| crystal | symmetry | functional | result |
|---|---|---|---|
| In2Ag2SeS3 | C2 | DFT-HSE06 | computed band gap 1.35 eV |
| C11H13CuNO6 | P2_1 | r2SCAN+rVV10 | volume 9.2 Å³/atom |
| GaNiMg | Imma | DFT-r2SCAN | reflectance (450 nm) 49 %; reflectance (550 nm) 54 %; reflectance (633 nm) 61 %; reflectance (650 nm) 62 % |
| Ga4CuRh3Sr2 | P-4m2 | DFT-r2SCAN | quadrupole coupling size (Cu) 25.7 MHz; highest NQR line (Cu) 12.8 MHz |
| VW2Mo | F-43m | DFT-r2SCAN | plasma frequency 6.99 eV; rms Fermi velocity 8.23 ×10⁵ m/s; resistivity times mean free path 8.91 ×10⁻¹⁶ Ω m² |
| ScGe (scandium monogermanide) | Pnma | DFT-r2SCAN | computed band gap 0.00 eV |
| Gd(IO3)3 (gadolinium(III) iodate) | P2_1/c | DFT-r2SCAN | magnetisation 0.40 T |
| NbZrTe4 | C2/m | r2SCAN+rVV10 | absorption of a small sphere in water (400 to 700 nm) 16 μm²/μm³; absorption of a small sphere in water (700 to 1350 nm) 8.4 μm²/μm³ |
| KBiSnI6 | P312 | r2SCAN shifted to the HSE06 gap + spin-orbit coupling | computed onset above band gap 0.15 eV; onset of direct absorption at 10 per μm 2.55 eV; direct absorption at 589 nm 3.7 per μm; efficiency of an ideal solar cell 0.5 μm thick by direct absorption 24.5 % |
| AgTlNa2Cl6 | R3 | r2SCAN+rVV10 | band centre from the valence band top (filled shells, Cl 3p) -2.28 eV |
| AlPdTm | Pnma | DFT-r2SCAN | width of hyperbolic range 0.00 eV; mean interband ε2 from 800 to 2500 nm 36 |
| AgB2PO6 | C2/c | r2SCAN+rVV10 | energy of formation -2.10 eV/atom |